Formula, Symmetry, System, Theory, Energy of hydrolysis to H2Te [eV per H₂O]
HfGeTe4, Cmc21, anion: Te, r2SCAN+rVV10, -0.72